Calculated properties

1. calcium molybdenum oxide (Ca3MoO6) (P21/c, #14): HSE06 hybrid DFT ε_inf 4.11, refractive index n 2.03, refractive index anisotropy (Δn) 0.042, below-gap reflectance 0.115, electronic polarizability volume 15.5 Å³ per formula unit